Calculated properties

freestanding (011)-oriented nonpolar Pbcn HfO2 thin film with a thickness of 12 cation layers, indices in the a, b, c = 4.9, 5.7, 5.2 Å setting, adsorbate-free by r²SCAN+rVV10 (remark: not checked against measurements) => mean Bader charge of the cations in cation layer 1, counted inward from the surface and averaged over the two faces 2.56 e, mean Bader charge of the cations in cation layer 2, counted inward from the surface and averaged over the two faces 2.63 e, mean Bader charge of the cations in cation layer 3, counted inward from the surface and averaged over the two faces 2.66 e, mean Bader charge of the cations in cation layer 4, counted inward from the surface and averaged over the two faces 2.66 e, mean Bader charge of the cations in cation layer 5, counted inward from the surface and averaged over the two faces 2.66 e, mean Bader charge of the cations in cation layer 6, counted inward from the surface and averaged over the two faces 2.67 e
a free-standing (100) film of 4 cation layers cut from polar orthorhombic (Pca21) Hf0.5Zr0.5O2, polar axis c, Hf and Zr in alternate planes, with 2 H2O taken up on each face per 26 Å² cell by r²SCAN+rVV10 (remark: not checked against measurements) => average cation Bader charge in cation layer 1 (counted from the positive polar surface) 2.69 e, average cation Bader charge in cation layer 2 (counted from the positive polar surface) 2.67 e, average cation Bader charge in cation layer 3 (counted from the positive polar surface) 2.67 e, average cation Bader charge in cation layer 4 (counted from the positive polar surface) 2.66 e
Pca2_1 ZrO2 (011) slab in vacuum (8 cation layers), P ∥ c, 3 NH3(ads) per face, 38 Å² cell by r²SCAN+rVV10 (remark: not checked against measurements; it may have no barrier to the lower form; only metastable) => average cation Bader charge in cation layer 1 (counted from the positive polar surface) 2.62 e, average cation Bader charge in cation layer 2 (counted from the positive polar surface) 2.67 e, average cation Bader charge in cation layer 3 (counted from the positive polar surface) 2.67 e, average cation Bader charge in cation layer 4 (counted from the positive polar surface) 2.68 e, average cation Bader charge in cation layer 5 (counted from the positive polar surface) 2.68 e, average cation Bader charge in cation layer 6 (counted from the positive polar surface) 2.68 e